First-principles data

DFT-r2SCAN gives Ni2Al3 [P-3m1] (D513 structure, in tension along [10-10], other stresses relaxed) a strain energy (at 15% tensile strain) of 150.5 meV/atom, a strain energy (at 17.5% tensile strain) of 190.2 meV/atom, a strain energy (at 20% tensile strain) of 229.7 meV/atom and a strain energy (at 22.5% tensile strain) of 267.7 meV/atom.
DFT-r2SCAN gives VC [Fm$\bar{3}$m, no. 225] (in tension along [111], other stresses relaxed) (remark: run without spin, though a magnetic state lies lower at the highest stress; past the first instability in r2SCAN) a strain energy (at 25% tensile strain) of 652.8 meV/atom, a strain energy (at 27.5% tensile strain) of 754.9 meV/atom, a strain energy (at 30% tensile strain) of 858.5 meV/atom, a strain energy (at 32.5% tensile strain) of 962.3 meV/atom, a strain energy (at 35% tensile strain) of 1065.5 meV/atom and a strain energy (at 37.5% tensile strain) of 1165.9 meV/atom.
DFT-r2SCAN predicts that an ordered alloy with Cr on 1 of 8 Ti sites in TiN [Fm-3m] (neutral Ti7CrN8 cell of symmetry Fm-3m, in tension along [100], other stresses relaxed) (remark: the magnetic moment jumps along the path) has a strain energy (at 1% tensile strain) of 1.6 meV/atom, a strain energy (at 2.5% tensile strain) of 9.3 meV/atom, a strain energy (at 5% tensile strain) of 33.5 meV/atom, a strain energy (at 6.2% tensile strain) of 49.6 meV/atom and a strain energy (at 7% tensile strain) of 60.8 meV/atom.
DFT-r2SCAN gives NbAl$_3$ [I4/mmm, no. 139] (D022 structure, in shear on (110) along [1-10], other stresses relaxed) (remark: past the first instability in r2SCAN) a strain energy (at 19.2% shear strain) of 139.3 meV/atom, a strain energy (at 20.2% shear strain) of 151.1 meV/atom, a strain energy (at 21% shear strain) of 161.6 meV/atom, a strain energy (at 21.9% shear strain) of 172.8 meV/atom, a strain energy (at 22.8% shear strain) of 183.4 meV/atom and a strain energy (at 24.5% shear strain) of 203.4 meV/atom.
DFT-r2SCAN gives Pt$_2$Si [I4/mmm, no. 139] (in tension along [001], other stresses relaxed) (remark: past the first instability in r2SCAN) a strain energy (at 32.5% tensile strain) of 603.1 meV/atom, a strain energy (at 35% tensile strain) of 676.9 meV/atom, a strain energy (at 37.5% tensile strain) of 751.1 meV/atom, a strain energy (at 40% tensile strain) of 825.1 meV/atom, a strain energy (at 42.5% tensile strain) of 898.8 meV/atom and a strain energy (at 45% tensile strain) of 971.7 meV/atom.
DFT-r2SCAN gives Ni$_3$Si [Pm$\bar{3}$m, no. 221] (L12 structure, in shear on (111) along [11-2], other stresses relaxed) (remark: past the first instability in r2SCAN) a strain energy (at 21% shear strain) of 88.1 meV/atom.
DFT-r2SCAN gives WC [P-6m2] (WC-type structure, in tension along [0001], other stresses relaxed) (remark: past the first instability in r2SCAN) a strain energy (at 15% tensile strain) of 512.2 meV/atom, a strain energy (at 17.5% tensile strain) of 663.8 meV/atom, a strain energy (at 20% tensile strain) of 824.7 meV/atom, a strain energy (at 22.5% tensile strain) of 991.0 meV/atom, a strain energy (at 25% tensile strain) of 1159.3 meV/atom and a strain energy (at 27.5% tensile strain) of 1327.6 meV/atom.
DFT-r2SCAN gives Pd [Fm-3m] (in shear on (111) along [-1-12], other stresses relaxed) (remark: a lower, probably false magnetic state was set aside; past the first instability in r2SCAN) a strain energy (at 23.6% shear strain) of 82.2 meV/atom, a strain energy (at 24.5% shear strain) of 87.4 meV/atom, a strain energy (at 25.4% shear strain) of 92.8 meV/atom, a strain energy (at 26.2% shear strain) of 98.0 meV/atom, a strain energy (at 28% shear strain) of 108.7 meV/atom and a strain energy (at 31.5% shear strain) of 129.5 meV/atom.